Calculated properties

## gaseous MnCp(C2H4)(CO)2, name: dicarbonyl(cyclopentadienyl)(ethylene)manganese
ωB97M-V//ωB97X-D3(BJ) results
Mn 3d share of the extra electron's orbital in the fragmented anion: 39 %
C 2p share of the extra electron's orbital in the fragmented anion: 37 %
O 2p share of the extra electron's orbital in the fragmented anion: 20 %
share of the extra electron's orbital in the fragmented anion that lies outside the free atoms' occupied shells: 4 %
root-mean-square radius of the extra electron's orbital in the fragmented anion: 1.8 Å